Computed values

Calculations on MoO2Cl2 adsorbed on a full inhibitor layer of (dimethylamino)trimethylsilane (bound by SiMe3(NMe2) + H* → SiC3H9* + C2H7N; 3.1 per nm²) on monoclinic HfO2(-111) hydroxylated to 2.3 OH/nm² at terminal sites and 2.3 OH/nm² at bridging sites (1.31 nm² supercell, gas pressure 10 Pa) with transition-state theory on r2SCAN+rVV10 (remark: not checked against measurements; with estimated vibrations) yield a log10 of the equilibrium fractional coverage by the intact molecule at 400 °C, ignoring reactions of -10.5.